Calculated properties

PdCu2Au9 (P4/mmm)
functional: r2SCAN
average QTAIM charge of Pd: 0.07 e
average QTAIM charge of Cu: 0.43 e
average QTAIM charge of Au: -0.10 e

Ta3Mo2Cr (Cmmm)
functional: r2SCAN
shortest Ta–Cr distance: 2.70 Å
shortest Ta–Mo distance: 2.75 Å

Ce2SbO2 (I4/mmm)
functional: r2SCAN
cerium site moment: 0.70 Bohr magnetons

C12H10N2O (Pc)
functional: r2SCAN+rVV10
mean atomic volume: 9 Å³/atom

MgAg3Al2 (P4/mmm)
functional: r2SCAN
Re ε_r at 633 nm wavelength: -16
imaginary part of the relative permittivity at 633 nm: 26

La2RuRh3P4 (P-4m2)
functional: r2SCAN
product of resistivity and electron mean free path along the least favourable axis: 66.1 ×10⁻¹⁶ Ω m²

Li2Sn5 (P4/mbm)
functional: r2SCAN
Sn 5s electron count per atom (filled states): 1.5
Sn 5s-band center vs. E_F (occupied states): -7.02 eV
Sn 5p electron count per atom (filled states): 2.7
Sn 5p-band center vs. E_F (occupied states): -2.96 eV

IrGa5 (I4/mcm)
functional: r2SCAN
average atomic basin volume of iridium from Bader analysis: 21.2 Å³
average atomic basin volume of gallium from Bader analysis: 16.0 Å³

ZnGaAlF6 (P312)
functional: r2SCAN
average QTAIM charge of Zn: 1.52 e
average QTAIM charge of Ga: 0.95 e
average QTAIM charge of Al: 2.63 e
average QTAIM charge of F: -0.85 e

CoPd6Cu (Fm-3m)
functional: r2SCAN
bare plasma frequency ω_pl: 5.67 eV
RMS Fermi velocity: 3.88 ×10⁵ m/s
resistivity–mean free path product (ρλ): 7.75 ×10⁻¹⁶ Ω m²
current spin polarization: 37 %

Tl2CrBr4 (I4/mmm)
functional: r2SCAN+U+rVV10
g(E_F): 0.11 per eV per atom

Mg3CuAg4 (I4/mmm)
functional: r2SCAN
compression modulus: 80 GPa